Calculated properties

When bilayer Ta₂Pd₃Te₅ is calculated with r2SCAN+rVV10 (remark: this method failed a lab check: work of separation), the work of separation is 0.353 J/m2.

We ran r2SCAN+rVV10 on a LaS(100) [Fm-3m]/Ni₃S₂(10-11) [R32] junction and found that its work of separation is 1.97 J/m2, its shortest interatomic distance across the interface is 2.91 Å and its Φ(LaS) − Φ(Ni₃S₂) is -2.57 eV.

When an IrO₂(100) [P4₂/mnm]/PrHg(110) [Pm-3m] junction is calculated with r2SCAN+rVV10, the work of separation is 3.51 J/m2, the shortest interatomic distance across the interface is 2.26 Å and the Φ(IrO₂) − Φ(PrHg) is 2.73 eV.

We ran r2SCAN+rVV10 on a BiOI(001) [P4/nmm]/AgBr(100) [Fm-3m] junction and found that its work of separation is 0.445 J/m2, its shortest interatomic distance across the interface is 3.06 Å and its interfacial dipole energy is -0.679 eV.